Calculations on V(Bi)⁰ in a sheet of Bi2CaS4 (supercell size: 28 atoms) with WC (remark: doubtful) yield a valence band maximum below the vacuum level of 5.7 eV.

Calculations on cubic Cu4Pd3Pt [Im-3m, no. 229] with r2SCAN+SOC yield a formation energy of -0.1 eV per atom.

Calculations on monoclinic Ag2Ba2Se5Th [C2/m, no. 12] with r2SCAN yield a mean atomic volume of 29 Å³/atom.

With HSE06, we obtain for the tetragonal HfMn4P2(001) surface [P42/mnm, no. 136] (9.0 Å thick film) a work function φ of 4.1 eV.

Calculations on the (10-10) surface of Sc3Ru3Ge2Si [P-62m] (12.0 Å film) with r2SCAN+SOC yield a work function φ of 4.0 eV.

With PBEsol, we obtain for V(N)⁰ (site 1 of 3) in orthorhombic LaN4NbSr2 [Pmn21, no. 31] (supercell size: 32 atoms) (remark: doubtful: differences from other cells or methods may come from unequal k-meshes, smearings or other settings) a maximum atom-resolved spin moment of 0.033 Bohr magnetons.

With HISS, we obtain for a neutral Ar interstitial in Sr2Ag3GaAl4 [P-4m2] (30-atom cell) an electronic density of states near the Fermi level (within about 0.4 eV) of 0.329 states/eV per atom.

With PBEsol, we obtain for trigonal LaPdPt2Si2 [P-3m1, no. 164] a K0 of 150 GPa.

Calculations on trigonal ordered Mg0.125Cd0.875O [P3m1, no. 156] with PBEsol yield a calculated HOMO-LUMO gap of 0.058 eV.

With HSE12, we obtain for the (100) surface of Mg2LaZn2 [I4/mmm] (8.6 Å film) a work function φ of 3.2 eV.

Calculations on monoclinic O8V3Zn2 [C2/m, no. 12] with HSE06 (remark: doubtful) yield a calculated largest gap near EF of 1.832 eV.

Calculations on the trigonal ordered Hg0.25Zn0.75S0.25Te0.75(11-20) surface [P3m1, no. 156] (4.2 Å thick film) with HSE06 yield a calculated minimum direct energy gap of 3.172 eV.